Simulation summary

MoTlCl<sub>6</sub> (R-3m, no. 166) by HSE06 hybrid DFT → largest magnitude of the magnetisation integrated over one Mo-centred atomic sphere 0.69 μ_B
Ti2FeRh2CuAl2 (P-4m2) by r2SCAN meta-GGA → titanium 3d density of states at the Fermi energy per eV per titanium atom 0.57, iron 3d density of states at the Fermi energy per eV per iron atom 0.73, rhodium 4d density of states at the Fermi energy per eV per rhodium atom 0.39, copper 3d density of states at the Fermi energy per eV per copper atom 0.16, aluminum 3p density of states at the Fermi energy per eV per aluminum atom 0.30
In<sub>3</sub>YLa<sub>2</sub>Te<sub>6</sub> (C2/m, no. 12) by r²SCAN+rVV10 → band-gap shift per unit pressure -210 meV/GPa, computed dE_g/d ln V 6.57 eV, computed hydrostatic deformation potential of the lowest direct gap (dE/d ln V) 3.71 eV, bulk modulus B 31.3 GPa
C<sub>11</sub>H<sub>12</sub>CoN<sub>2</sub>O<sub>4</sub> (P-1, no. 2) by r²SCAN+rVV10 → E<sub>hull</sub> 166 meV per atom, cohesive energy 4.97 eV atom⁻¹, D<sub>calc</sub> 1.83 g/cm^3
La<sub>3</sub>PSe<sub>2</sub> (Immm, no. 71) by r²SCAN+rVV10 → wavelength of the reflectance dip 660 nm, reflectance R(λ<sub>dip</sub>) 7 %
Bi4V2O11 (P-1) by HSE06 hybrid DFT → computed E<sub>g</sub> 3.3 eV
Be<sub>3</sub>As<sub>2</sub>O<sub>8</sub> (C2/c, no. 15) by r²SCAN shifted to the HSE06 gap → photon energy hν at the 1 per micron onset of direct absorption 6.68 eV, computed onset energy in excess of the band gap E<sub>g</sub> 0.25 eV, photon energy hν at the 10 per micron onset of direct absorption 7.29 eV, direct absorption coefficient at 589 nm 0.00 per μm, photovoltaic efficiency limit of a 0.5 μm film from direct optical transitions 0.0 %
Sc2Hf2Sn2C (I4/mmm) by r2SCAN meta-GGA → N(E<sub>F</sub>) with SOC 0.71 per eV per atom
BaAl2TiO6 (C2/c) by r2SCAN meta-GGA → single-crystal elastic constant C11 206 GPa, single-crystal elastic constant C12 81.2 GPa, single-crystal elastic constant C13 74.0 GPa, single-crystal elastic constant C22 164 GPa, single-crystal elastic constant C23 99.5 GPa, single-crystal elastic constant C33 204 GPa
Mo<sub>4</sub>Ta<sub>3</sub>Hf (P4/mmm, no. 123) by r2SCAN meta-GGA → N(E<sub>F</sub>) with SOC 0.98 per eV per atom
TiNaO<sub>2</sub> (C2/m, no. 12) by r²SCAN+U shifted to the HSE06 gap → n(0) 1.99, high-frequency dielectric constant 3.95, refractive index at a wavelength of 589 nm 2.11, double refraction at long wavelengths 0.207, birefringence at 589 nm 0.376, photon energy hν at the 1 per micron onset of direct absorption 2.44 eV
VCa<sub>3</sub>Cl<sub>8</sub> (R-3m, no. 166) by r²SCAN+U+rVV10 shifted to the HSE06 gap → n(0) 1.70, high-frequency dielectric constant 2.90, refractive index at a wavelength of 589 nm 1.73, double refraction at long wavelengths 0.041, birefringence at 589 nm 0.044, Abbe number V<sub>d</sub> 46